Computed values

With PBEsol, we obtain for Sn diffusion along the coincidence interface of Mo(001) with TiN(001) (matched at 8:9 surface cells, rotated by 45°, TiN strained by -0.7% and -0.7%) (remark: the same calculation in r2SCAN missed its lab check; an idealized interface) a relative energy of substitutional Sn, referenced to the most stable Sn state there of 0.00 eV, an energy of the Sn–vacancy complex on Mo sites above the most stable Sn configuration there of 0.55 eV and an excess energy of interstitial or interstitialcy Sn over the most favorable Sn state there of 2.07 eV.
With RPBE, we obtain for boundary diffusion of Sn in hcp Ru along the (101̄1)[12̄10] symmetric tilt boundary (remark: the same calculation in r2SCAN missed its lab check) a relative energy of substitutional Sn, referenced to the most stable Sn state there of 0.00 eV and an energy of the Sn–vacancy complex on Ru sites above the most stable Sn configuration there of 1.18 eV.
With RPBE, we obtain for Sn diffusion in bulk fcc Rh (remark: the same calculation in r2SCAN missed its lab check) a relative energy of substitutional Sn, referenced to the most stable Sn state there of 0.00 eV and an energy of the Sn–vacancy complex on Rh sites above the most stable Sn configuration there of 1.39 eV.